DFT results

We ran HSE06 hybrid DFT on monoclinic Na₂Zn₂Se₃ in C2/c, No. 15 and found that its computed E_g is 2.55 eV.
We ran r2SCAN meta-GGA on tetragonal Zr₂Ni₂Pd in P4/mbm, No. 127 and found that its cell volume per atom is 15.9 Å3/atom.
When hexagonal Na₃Y₃(BO₃)₄ in P6₃mc, No. 186 is calculated with r²SCAN+rVV10, the ΔE_f is -3.02 eV atom⁻¹.
When triclinic Sr₁₄Nb₆O₂₉ in P1, No. 1 is calculated with DD-r²SCANH with spin-orbit coupling, the computed E_g is 6.04 eV.
When the (10-13) surface of trigonal BaCu₂GeS₄ in P3₁21, No. 152 is calculated with r2SCAN meta-GGA (remark: may be polar), the γ_surf is 0.59 J m-2.
When the (1 0 3) surface of tetragonal TbMn₂Ge₂ in I4/mmm, No. 139 is calculated with r2SCAN meta-GGA, the γ_surf is 1.04 J m-2.
When orthorhombic Ba₃TaSb₃O in Pnma, No. 62 is calculated with HSE06 hybrid DFT, the computed E_g^dir is 1.38 eV.
When ErNiGa4 in Cmcm is calculated with r2SCAN meta-GGA, the ρ_ph(300 K) along the best-conducting direction (r2SCAN, SOC-corrected where applicable) is 15.19 μΩ·cm.
We ran an optimally tuned hybrid with spin-orbit coupling on orthorhombic RaGe₆N₈ in Imm2, No. 44 and found that its computed E_g is 4.57 eV.
When CaRh2O4 in Pnma is calculated with G0W0 with the Bethe-Salpeter equation (from r²SCAN), the computed G0W0+BSE optical gap is 1.96 eV, the lowest G₀W₀-BSE excitation energy at Q = 0 is 1.98 eV and the computed exciton binding energy included in the optical gap is 0.28 eV.
When monoclinic Ta₂Se in C2/m, No. 12 is calculated with r2SCAN meta-GGA, the hyperbolic window width ΔE is 0.00 eV, the C* is 3, the CIE L* is 76.3, the CIE a* is 0.00, the CIE 1976 colour parameter b* is 3 and the lowest plasma energy E_p over electric-field directions is 2.36 eV.
We ran Boltzmann equation in PBEsol on orthorhombic CuPdS₂ in Pmna, No. 53 (temperature: 300) and found that its average phonon linewidth-to-frequency ratio at 300 K from the Boltzmann transport equation with PBEsol is 0.96 % and its fraction of lattice thermal conductivity due to wave-like tunneling at 300 K from the Boltzmann transport equation with PBEsol is 1.30 %.
We ran ensemble Monte Carlo (on r²SCAN's valleys corrected by HSE06) on monoclinic Zn₂Sn₂As₃P in C2, No. 5 and found that its mean electron velocity over the first 50 nm of travel (E = 100 kV/cm) is 5.87 10⁷ cm/s and its electron v_d (100 kV/cm) is 0.64 10⁷ cm/s.
When rhombohedral YHf₂Co₉ in R-3m, No. 166 is calculated with DFT (PBEsol), the average transport spin polarization P (phonon scattering only) is 85 %, the highest spin polarisation of the phonon-limited conductivity along any direction is 85 %, the magnitude of the average transport spin polarization (electron–phonon scattering only) is 85 % and the electron-phonon resistivity at 300 K along the direction of highest conductivity is 61.45 μΩ·cm.
When AgF in Pm-3m is calculated with r2SCAN meta-GGA, the net magnetization is 0.00 Bohr magnetons per atom.
We ran HSE06 hybrid DFT on MgHgSe2 in Pmn21 (temperature: 300) and found that its lattice thermal conductivity (LTC) along the highest-LTC direction, HSE06-BTE, 300 K is 1.94 W/mK, its average isotopically pure lattice thermal conductivity at 300 K (BTE, HSE06) is 1.56 W/mK, its four-phonon scattering rate normalized to the total rate for heat-carrying phonons at 300 K (BTE at the HSE06 level) is 29.4 %, its Λ at κ_cum/κ_L = 0.5 (HSE06 phonon BTE, 300 K) is 58.5 nm, its a-axis lattice thermal conductivity at 300 K (BTE, HSE06) is 1.94 W/mK and its lattice thermal conductivity along the b axis at 300 K from the Boltzmann transport equation with HSE06 is 1.02 W/mK.
We ran r2SCAN meta-GGA on monoclinic Zn₂Sn₂Sb₃P in C2, No. 5 and found that its cell volume per atom is 29.0 Å3/atom.
We ran r2SCAN meta-GGA on Ca2Pt7InP3 in I-4m2 and found that its net magnetization is 0.00 Bohr magnetons per atom.
When the (01-15) surface of rhombohedral Ho₄BS₃ in R-3m, No. 166 is calculated with r2SCAN meta-GGA, the γ_surf is 0.84 J m-2.
When orthorhombic Sc₃SbTe₂ in Immm, No. 71 is calculated with r²SCAN+rVV10, the modulus of rigidity is 38 GPa and the Young's modulus (Y) is 96 GPa.
We ran HSE06 hybrid DFT on trigonal Na₂GeTeO₆ in P-31c, No. 163 (temperature: 300) and found that its lattice thermal conductivity (LTC) along the highest-LTC direction, HSE06-BTE, 300 K is 10.72 W/mK, its average isotopically pure lattice thermal conductivity at 300 K (BTE, HSE06) is 8.25 W/mK, its four-phonon scattering rate normalized to the total rate for heat-carrying phonons at 300 K (BTE at the HSE06 level) is 6.7 %, its Λ at κ_cum/κ_L = 0.5 (HSE06 phonon BTE, 300 K) is 35.9 nm, its a-axis lattice thermal conductivity at 300 K (BTE, HSE06) is 10.72 W/mK and its lattice thermal conductivity along the b axis at 300 K from the Boltzmann transport equation with HSE06 is 10.72 W/mK.
When monoclinic Ba₃SeO₆ in C2/m, No. 12 (wavelength: 193) is calculated with HSE06 hybrid DFT, the 193 nm refractive index calculated with the HSE06 hybrid functional is 2.33 and the HSE06 birefringence at 193 nm is 0.079.
We ran r²SCAN+rVV10 on tetragonal Ba₄Zr₃O₁₀ in I4/mmm, No. 139 and found that its compression modulus is 143 GPa.
We ran r2SCAN meta-GGA on KBaGa in P-3m1 and found that its principal plasma energy ratio ħω_p,mid/ħω_p,max is 1, its fraction of incident solar radiation absorbed by a flat surface is 51 %, its T_vis (daylight, 10 nm thick film) is 54 %, its localised surface plasmon Q factor (−ε_1/ε_2) for 633 nm light is 0.44, its optical reflectance for 633 nm light is 50 % and its difference in %R between polarizations (λ = 633 nm) is 14 points.